Computed values

compound  symmetry  functional  electron mass within layers [m_e]  electron density of states mass [m_e]  effective density of conduction states at 300 K [per cm³]  distance to the next conduction band of its spin [eV]  hole mass [m_e]  hole mass within layers [m_e]
Zn2O2F4  C2/m, no. 12  r2SCAN+rVV10  3.9  6.7  4.3e+20  0.33  9.3  6.2